{"formula": "AlBa2LiO4", "sg": "I-4, #82", "xc": "r2SCAN+U", "density [g/cm3]": 5.13}
{"formula": "BeBa2Li2Si5O14", "sg": "P2_1, #4", "xc": "DFT-r2SCAN", "heat of formation [eV atom⁻¹]": -3.0}
{"formula": "NaRuBrF5", "sg": "P-1", "xc": "r2SCAN+rVV10", "volume per atom [Å³ per atom]": 16}
{"formula": "Ni2PdBe2", "sg": "P4/mmm", "xc": "DFT-r2SCAN", "net magnetization [μ_B/atom]": 0.0}